| Crystal | Symmetry | Method | Remark | Result |
|---|---|---|---|---|
| rhombohedral intermetallic Ru$_{2}$Al$_{2}$Co | R3m | MACE-MPA-0 (machine-learned potential) | - | lowest optical phonon at the zone centre (negative if imaginary) 81.82 cm⁻¹ |
| tetragonal francium platinum hydride (Fr$_{2}$PtH$_{4}$) | I4/mmm | PET-MAD-S 1.6 (machine-learned potential) | - | lowest optical phonon at the zone centre (negative if imaginary) 29.91 cm⁻¹ |
| cubic intermetallic PdCo$_{4}$Ag | F$\bar{4}$3m | SevenNet-l3i5 (machine-learned potential) | - | lowest optical phonon at the zone centre (negative if imaginary) 99.72 cm⁻¹ |
| rhombohedral silver rubidium tin oxide (AgRbSn$_{2}$O$_{3}$) | R$\bar{3}$m | MACE-MPA-0 (machine-learned potential) | - | lowest optical phonon at the zone centre (negative if imaginary) -161.1 cm⁻¹ |
| cubic intermetallic Zr$_{6}$PtSn | Pm$\bar{3}$ | GGA-PBEsol | - | lowest optical phonon at the zone centre (negative if imaginary) 91.77 cm⁻¹ |
| rhombohedral ordered ScSb$_{0.5}$As$_{0.5}$ | R$\bar{3}$m | MACE-MPA-0 (machine-learned potential) | - | lowest optical phonon at the zone centre (negative if imaginary) 128.4 cm⁻¹ |
| In6Te2S | C2/m | PET-OMat-S (machine-learned potential) | - | lowest optical phonon at the zone centre (negative if imaginary) 19.29 cm⁻¹ |
| triclinic C$_{18}$H$_{14}$O$_{2}$Se$_{2}$ | P$\bar{1}$ | SevenNet-l3i5+D3(BJ) (machine-learned potential) | - | lowest optical phonon at the zone centre (negative if imaginary) 35.84 cm⁻¹ |
| monoclinic CrSO$_{4}$ | C2/c | GGA-PBEsol | - | lowest optical phonon at the zone centre (negative if imaginary) 102.0 cm⁻¹; onset of strong absorption (10 per μm) 4.850 eV; reflectance at 589 nm 11.55 %; refractive index at 589 nm 1.993; extinction coefficient at 589 nm 0.236; refractive index at 193 nm 1.754 |
| Au2CoSn | Fm-3m | GGA-PBEsol | not the ground state | lowest optical phonon at the zone centre (negative if imaginary) 88.75 cm⁻¹ |
| monoclinic tungsten hafnium tantalum carbide (W$_{3}$Hf$_{2}$Ta$_{3}$C$_{8}$) | P2/m | MACE-MPA-0 (machine-learned potential) | - | lowest optical phonon at the zone centre (negative if imaginary) -47.84 cm⁻¹ |
| triclinic C$_{10}$H$_{12}$N$_{2}$ | P$\bar{1}$ | rVV10 | - | lowest optical phonon at the zone centre (negative if imaginary) 49.73 cm⁻¹ |